Ca-doped polar orthorhombic Hf$_{0.5}$Zr$_{0.5}$O$_2$ (Pca2₁) with Ca on 3.12% of cation sites and charge-compensating vacancies on 1.56% of O sites, (001) layer under equibiaxial strain of +1%, one Zr$_{16}$Hf$_{15}$CaO$_{63}$ special quasi-random cell, domain-wall-free switching through Pbcm with oxygen displaced across the cation layers | HSE06 on r2SCAN+rVV10 geometries | calculated E$_g$ (at the transition state): 4.77 eV
tetragonal (P42/nmc) ZrO2 with Fe on 18.8% of the cation sites and compensating vacancies on 4.69% of the O sites, stress-free, one quasi-random Zr26Fe6O61 cell | HSE06 (remark: not checked against measurements; the tetragonal cell is distorted, and is tetragonal only on average) | calculated E$_g$ (counting any defect levels): 3.51 eV